| Crystal | Space group | Case | Theory | Remark | net spin magnetic moment per cell [μB] | Maximum local spin moment [μB] |
|---|---|---|---|---|---|---|
| MnHgC4N4Se4 | P1 | substitutional S on the Se site (S_Se), 1 in 8 | GGA-PBEsol | doubtful: it relaxed to a cell whose proportions differ from the given one's by over 8% | 10 | 3.848 |